According to r²SCAN+rVV10, the reaction Si-H* + Hf(NMe2)4 → Si-NMe2* + HfH(NMe2)3 (Hf(NMe2)4 = tetrakis(dimethylamido)hafnium) on β-Si₃N₄(0001) (surface groups per nm²: 6.0 Si-H, 6.0 NH) (lateral cell area: 1.50 nm²) has a length of the new Si-N bond in the product of 1.72 Å.